Computed values

Pt3Ir5 (No. 123)
functional: SevenNet-l3i5 (machine-learned potential)
heat of formation: 0.03 eV/atom

BaZnOSe (P3m1)
functional: DFT (PBEsol)
heat of formation: -1.76 eV/atom

Al5PtNbTi (No. 25)
functional: AM05
heat of formation: -0.52 eV/atom

Co4MnFe3 (Im-3m)
functional: r2SCAN+rVV10
heat of formation: -0.26 eV/atom

Sc6Mg2NO (No. 225)
functional: MS0
heat of formation: -1.08 eV/atom

MgLa3O (Pm-3m)
functional: MACE-MPA-0 (machine-learned potential)
heat of formation: -1.24 eV/atom

BiMg2N (No. 166)
functional: SCAN+rVV10
heat of formation: -0.67 eV/atom

Al3SnCu2 (Fmm2)
functional: DFT (PBEsol)
heat of formation: -0.10 eV/atom

SiSSe (No. 9)
functional: DFT (PBEsol)
heat of formation: -0.53 eV/atom

AgAuRb2S2 (No. 12)
functional: r2SCAN meta-GGA
heat of formation: -0.83 eV/atom

FeV3O6 (No. 146)
functional: r2SCAN meta-GGA
heat of formation: -2.37 eV/atom

GaCu4Sc (No. 216)
functional: DFT (PBEsol)
heat of formation: -0.29 eV/atom

WV2N (C2/m)
functional: mBEEF
remark: doubtful: it includes the strain energy of another functional's geometry
heat of formation: -0.56 eV/atom

GaScRb2Br6 (No. 148)
functional: DFT-LDA
heat of formation: -1.80 eV/atom

La3CoSn (Pm-3m)
functional: PET-OMat-S (machine-learned potential)
heat of formation: -0.44 eV/atom

Nb3BeTa2 (No. 166)
functional: HSE06 hybrid DFT
heat of formation: 0.12 eV/atom

Ca2TeF2 (No. 139)
functional: r2SCAN meta-GGA
heat of formation: -3.28 eV/atom

AlCuRh2 (No. 99)
functional: DFT-LDA
heat of formation: -0.31 eV/atom

Li2RbCsBrCl3 (No. 8)
functional: r2SCAN+rVV10
remark: doubtful: it includes the strain energy of another functional's geometry
heat of formation: -2.16 eV/atom

MgCdSSe (No. 156)
functional: DFT (PBEsol)
heat of formation: -0.95 eV/atom

Ga2AlK3Sb3H3 (No. 8)
functional: r2SCAN+D4
remark: doubtful: it includes the strain energy of another functional's geometry
heat of formation: -0.40 eV/atom

GeSb3 (No. 166)
functional: SOGGA
remark: doubtful: it relaxed to a cell whose proportions differ from the given one's by over 8%
heat of formation: 0.07 eV/atom

Ca3Hg2P4 (C2/m)
functional: HSE06 hybrid DFT
heat of formation: -0.75 eV/atom

NiInSb (No. 216)
functional: DFT (PBEsol)
heat of formation: -0.18 eV/atom